DFT results

At the PET-OMAD-S (machine-learned potential) level, InBN2 (Cm, #8) shows a formation energy per atom of -0.06 eV/atom. According to DFT-PBE, Lu3ZrP4 (Pm-3m) has a formation energy per atom of -1.52 eV/atom.